clean Cu(111), Cl atom (in Cl3Mo; bonded to Mo, and to 2 Cu of the surface) of the adsorbed product of the step MoCl4* → MoCl3* + Cl* (earlier: MoCl5 dissociates at its bond to Cl), at a coverage of 1.14/nm²; r²SCAN+rVV10 (remark: the product may have lower forms); bond length Cl-Mo 2.42 Å; shortest bond length Cl-Cu (to the surface) 2.56 Å; longest bond length Cl-Cu (to the surface) 2.60 Å; height above the adsorbate-free surface's top heavy atom 2.3 Å
a Ga vacancy with added 3 H near the interface of Al2SiO5 on GaN(0001), 3.5 Å into the GaN from interface 1, the Ga face, (0001), of GaN against Al2SiO5; r2SCAN (remark: one site in one model; this method missed its lab check); N-H bond length (charge state 0) 1.022 Å; harmonic N-H stretch wavenumber (charge state 0) 3377 cm-1; anharmonic N-H stretch wavenumber (charge state 0) 3203 cm-1; harmonic N-D stretch wavenumber (charge state 0) 2468 cm-1; anharmonic N-D stretch wavenumber (charge state 0) 2375 cm-1
oxygen interstitial in a-InGaZnO4, site where it relaxes to a peroxide ion in the 0 charge state, with one O coordinated to Ga at 1.95 and 2.16 Å and the other to Zn at 1.99 Å and Ga at 2.03 Å; HSE06 (relaxed in HSE06) (remark: a learned potential made the glass; not checked against measurements, and a related check on crystals missed; the RPA puts such levels lower in energy; one site in one model; includes a lasting rearrangement of the glass); transition level below conduction band (0/-2) 0.64 eV
(C, O)-codoped wurtzite Al0.67Sc0.33N (4.17% and 4.17% of anion sites, respectively), no applied stress, one quasirandom Al32Sc16C2N44O2 supercell, single-domain homogeneous reversal by way of the h-BN-type structure; r²SCAN+rVV10 (remark: not checked against measurements); switching barrier 88.0 meV per formula unit; energy of the reversed state relative to the start, with the dopants left in place 22.5 meV per formula unit; spontaneous polarization (half the charge switched along c) 103.7 μC/cm²